Computed values

Compound  System  Method  Remark  Core-level Re 4f7/2 binding energy (from the Fermi level, calibrated to one measured line) [eV]  Core-level Re 4f7/2 binding-energy shift (relative to the substrate's own line) [eV]  Initial-state part of the Re 4f7/2 shift (relative to the substrate's own line) [eV]  Final-state (screening) part of the Re 4f7/2 shift (relative to the substrate's own line) [eV]
bare Re(0001)  surface Re atom (bonded to 9 Re, and to N of the adsorbate; 0.1 Å above the adsorbate-free surface's top heavy atom; one of 2 alike) beside the adsorbed product of the step SiMe3(NMe2) → SiMe3* + NMe2*, coverage 0.95 per nm²  r²SCAN ΔSCF on r²SCAN+rVV10 geometries  its lab check passed, but had no case like this; the product may have lower forms  40.40  -0.04  0.02  -0.06